Q: What does harmonic transition-state theory on optB88-vdW//rev-vdW-DF2 give for the reaction Rh(CH2CHCHCH2)(Cp)* + H* → Rh(CH2CHCHCH2)* + CpH* on Rh(111) (remark: the same calculation in rev-vdW-DF2 missed its lab check on barriers; an adsorbate's ring lies on the surface, and has nearly left its metal; the saddle is only one stage's, and another may be higher; a lower path, on which other bonds change too, may exist; DFT didn't follow the whole path)?
A: The log10 of the forward rate constant in s⁻¹ at 200 °C, per site at unit coverages is -2.7, the log10 of the forward rate constant in s⁻¹ at 300 °C, per site at unit coverages is 0.0 and the log10 of the forward rate constant in s⁻¹ at 400 °C, per site at unit coverages is 1.9.

Q: What does harmonic transition-state theory on RPBE//rev-vdW-DF2 give for the reaction tmm* → CH2CCH2* + CH2* on Hf/N-terminated HfN(100) (tmm: trimethylenemethane)?
A: The log10 of the forward rate constant in s⁻¹ at 200 °C is -8.6, the log10 of the forward rate constant in s⁻¹ at 300 °C is -4.8, the log10 of the forward rate constant in s⁻¹ at 400 °C is -2.1 and the log10 of the reverse rate coefficient in s⁻¹ per surface site at 300 °C, for unit coverages of the reacting species is 5.7.

Task: estimate the harmonic transition-state theory on r2SCAN+rVV10//rev-vdW-DF2 result for the reaction Al(C2H5)3* → Al(C2H5)2* + C2H5* on Al-terminated RuAl(100) precovered with 2.5 (EtCp) per nm² (surface cell area 1.61 nm²) (remark: the same calculation in rev-vdW-DF2 missed its lab check on clean surfaces' barriers; the barrier may be far too high, as the path may not begin at the reactant's lowest pose; the layer rearranges into a higher form than its reference, and a lower one may exist; the search may have missed a lower arrangement of the layer; no saddle, and the path may rise further; may be too fast, as any rise to the separated fragments isn't counted).
Answer: log10 of the forward rate constant in s⁻¹ at 200 °C -3.3, log10 of the forward rate constant in s⁻¹ at 300 °C -0.8 and log10 of the forward rate constant in s⁻¹ at 400 °C 1.0

Q: What does harmonic transition-state theory on optB88-vdW//rev-vdW-DF2 give for the reaction RuO(cymene)* → Ru(cymene)* + O* on Ru(10-11) (cymene: p-cymene) (remark: the same calculation in rev-vdW-DF2 missed its lab check on barriers; an adsorbate's ring lies on the surface, and has nearly left its metal)?
A: The log10 of the forward rate constant in s⁻¹ at 200 °C is 9.3, the log10 of the forward rate constant in s⁻¹ at 300 °C is 10.0 and the log10 of the forward rate constant in s⁻¹ at 400 °C is 10.5.

Q: What does harmonic transition-state theory on RPBE//rev-vdW-DF2 give for SiH₃N(CH₃)₂* → N(CH₃)₂* + SiH₃* on C54-TiSi₂(111) (Si-terminated) with 17.6 Ti/nm² preadsorbed (surface cell area 1.36 nm²) (remark: the program warned about an electronic state; an adsorbed state may be short-lived; it may split as it lands; may be too fast, as any rise to the separated fragments isn't counted)?
A: The log10 of the forward rate constant in s⁻¹ at 200 °C is 11.4, the log10 of the forward rate constant in s⁻¹ at 300 °C is 11.7 and the log10 of the forward rate constant in s⁻¹ at 400 °C is 11.9.

Q: What does harmonic transition-state theory on RPBE//rev-vdW-DF2 give for decomposition of adsorbed Co(CH₂CHCH₂)(CO)₃ to adsorbed Co(CH₂CHCH₂)(CO)₂ and adsorbed CO on Co/Si-terminated CoSi₂(110) (remark: an adsorbed state has a lower form, perhaps behind a barrier; DFT didn't follow the whole path; the reactant is unbound in this method, so this means little)?
A: The log10 of the forward rate constant in s⁻¹ at 200 °C is 7.9, the log10 of the forward rate constant in s⁻¹ at 300 °C is 8.6 and the log10 of the forward rate constant in s⁻¹ at 400 °C is 9.0.

Q: What does harmonic transition-state theory on rev-vdW-DF2 give for the reaction SiH2I2* → SiH2I* + I* on Si-terminated tetragonal WSi2(112) precovered with 8.0 Cl per nm² (1.24 nm² cell) (remark: this method missed its lab check on clean surfaces' barriers; the surface itself rearranges; the layer rearranges into a lower form than its reference; the layer has a lower arrangement that the search missed; counts from the reactant's rearranged layer; the top may be too high, as its layer is in a higher form than the reactant's; may include a further rebuilding of the surface; no saddle, and the path may rise further)?
A: The log10 of the forward rate constant in s⁻¹ at 200 °C is -14.3, the log10 of the forward rate constant in s⁻¹ at 300 °C is -9.7 and the log10 of the forward rate constant in s⁻¹ at 400 °C is -6.4.

Task: estimate the harmonic transition-state theory on optB88-vdW//rev-vdW-DF2 result for the reaction Ir(C2H4)2(Cp)* → Ir(C2H4)2* + (Cp)* on Ir(211) precovered with 1.6 (Cp) per nm² (1.82 nm² cell) (remark: the same calculation in rev-vdW-DF2 missed its lab check on clean surfaces' barriers; an adsorbate's ring lies on the surface, and has nearly left its metal; the barrier may be too high, as the path starts above the reactants' lowest state; the saddle has no imaginary mode on a rigid slab; may be too fast, as any rise to the separated fragments isn't counted).
Answer: log10 of the forward rate constant in s⁻¹ at 200 °C 10.2, log10 of the forward rate constant in s⁻¹ at 300 °C 10.7 and log10 of the forward rate constant in s⁻¹ at 400 °C 11.1